Task: estimate the HSE06 with spin-orbit coupling result for Bi2Ag2La (Cmcm).
Answer: HSE06 band gap reduction due to spin-orbit coupling 0.00 eV

Q: What does HSE06 with spin-orbit coupling give for Bi2Au3Na3 (R-3m)?
A: The HSE06 band gap reduction due to spin-orbit coupling is 0.00 eV.

Task: estimate the HSE06 with spin-orbit coupling result for PtPbTe (P213).
Answer: HSE06 band gap reduction due to spin-orbit coupling 0.00 eV

Q: What does HSE06 with spin-orbit coupling give for Ag5RbSe3 (P4/nbm)?
A: The HSE06 band gap reduction due to spin-orbit coupling is 0.00 eV.

Task: estimate the HSE06 with spin-orbit coupling result for Y3AsSe2 (Immm).
Answer: HSE06 band gap reduction due to spin-orbit coupling 0.00 eV

Task: estimate the HSE06 with spin-orbit coupling result for BiSb2 (P-3m1).
Answer: HSE06 band gap reduction due to spin-orbit coupling 0.00 eV

Task: estimate the HSE06 with spin-orbit coupling result for AuGeTe (Pmn21).
Answer: HSE06 band gap reduction due to spin-orbit coupling 0.00 eV

Q: What does HSE06 with spin-orbit coupling give for Bi8Se9 (R-3m)?
A: The HSE06 band gap reduction due to spin-orbit coupling is 0.00 eV.

Task: estimate the HSE06 with spin-orbit coupling result for Bi3OSe3 (P63/m).
Answer: HSE06 band gap reduction due to spin-orbit coupling 0.00 eV

Q: What does HSE06 with spin-orbit coupling give for Bi3Te2Se (P-3m1)?
A: The HSE06 band gap reduction due to spin-orbit coupling is 0.00 eV.

Task: estimate the HSE06 with spin-orbit coupling result for Bi2Pd2Sr (P21/m).
Answer: HSE06 band gap reduction due to spin-orbit coupling 0.00 eV

Q: What does HSE06 with spin-orbit coupling give for Bi4In4Ba3 (Immm)?
A: The HSE06 band gap reduction due to spin-orbit coupling is 0.00 eV.

Q: What does HSE06 with spin-orbit coupling give for PbTe2 (I4/mcm)?
A: The HSE06 band gap reduction due to spin-orbit coupling is 0.00 eV.

Task: estimate the HSE06 with spin-orbit coupling result for NiLaAs (P63/mmc).
Answer: HSE06 band gap reduction due to spin-orbit coupling 0.00 eV

Q: What does HSE06 with spin-orbit coupling give for GeNbTe6 (C2/m)?
A: The HSE06 band gap reduction due to spin-orbit coupling is 0.00 eV.

Q: What does HSE06 with spin-orbit coupling give for BaGaBi2 (C2/c)?
A: The HSE06 band gap reduction due to spin-orbit coupling is 0.00 eV.

Q: What does HSE06 with spin-orbit coupling give for Bi3GeS6 (Cmc21)?
A: The HSE06 band gap reduction due to spin-orbit coupling is 0.00 eV.

Q: What does HSE06 with spin-orbit coupling give for ThBiTe (P4/nmm)?
A: The HSE06 band gap reduction due to spin-orbit coupling is 0.00 eV.

Task: estimate the HSE06 with spin-orbit coupling result for Bi4Te3S3 (R3m).
Answer: HSE06 band gap reduction due to spin-orbit coupling 0.73 eV